Computed values

Calculations on an ordered monolayer of the amine C6H7N (R-NH2 → RNH2*, R = phenyl) on bare Cu(110) surface (4.46 molecules per nm², 2 per cell) with rev-vdW-DF2 (remark: this kind of calculation missed its lab check) yield a monolayer thickness (from the uncoated surface's top atom to the molecules', not counting H) of 5.6 Å.
Calculations on an ordered monolayer of C6H6O (R-OH → RO* + ½ H2, R = phenyl) on bare Mo(110) (4.09 molecules per nm², 2 per cell) with rev-vdW-DF2 (remark: this kind of calculation missed its lab check; a ring has leant over, and binds through its carbons) yield a monolayer thickness (from the uncoated surface's top atom to the molecules', not counting H) of 4.1 Å.
With rev-vdW-DF2, we obtain for an ordered monolayer of the phosphonic acid C11H26NO3P (R-PO(OH)2 → RPO3H* + ½ H2, R = 11-aminoundecyl) on bare Pt(111) surface (3.75 molecules per nm², 1 per cell) (remark: this kind of calculation missed its lab check) a monolayer thickness (from the uncoated surface's top atom to the molecules', not counting H) of 12.7 Å.
Calculations on an ordered monolayer of the thiol C7H8S (R-SH → RS* + H*, R = benzyl, H* on a surface anion) on unmodified WO3(001) in the monoclinic phase (1.84 molecules per nm², 1 per cell) with rev-vdW-DF2 (remark: this kind of calculation missed its lab check; protons moved, so the layer isn't quite the equation's product) yield a monolayer thickness (from the uncoated surface's top atom to the molecules', not counting H) of 3.0 Å.
With rev-vdW-DF2, we obtain for an ordered monolayer of the phosphonic acid C11H23O3P (R-PO(OH)2 → RPO3H* + ½ H2, R = undec-10-enyl) on bare W(110) surface (3.54 molecules per nm², 1 per cell) (remark: this kind of calculation missed its lab check) a monolayer thickness (from the uncoated surface's top atom to the molecules', not counting H) of 11.9 Å.
Calculations on an ordered monolayer of the amine C4H11N (R-NH2 → RNH2*, R = butyl) on bare RuO2(110) (2.55 molecules per nm², 1 per cell) with rev-vdW-DF2 (remark: this kind of calculation missed its lab check; r2SCAN+rVV10's magnetism here may be an artefact; without spin, though the layer may be magnetic) yield a monolayer thickness (from the uncoated surface's top atom to the molecules', not counting H) of 2.9 Å.
Calculations on an ordered monolayer of the carboxylic acid C7H6O2 (R-COOH → RCOO* + ½ H2, R = phenyl) on clean β-Mo2N(001) slab (3.69 molecules per nm², 2 per cell) with rev-vdW-DF2 (remark: this kind of calculation missed its lab check; r2SCAN+rVV10's magnetism here may be an artefact) yield a monolayer thickness (from the uncoated surface's top atom to the molecules', not counting H) of 6.6 Å.
Calculations on an ordered monolayer of the phosphonic acid C4H11O3P (R-PO(OH)2 → RPO3* + H2, R = butyl) on bare Au(111) (3.92 molecules per nm², 2 per cell) with rev-vdW-DF2 (remark: this kind of calculation missed its lab check; without the herringbone reconstruction) yield a monolayer thickness (from the uncoated surface's top atom to the molecules', not counting H) of 6.7 Å.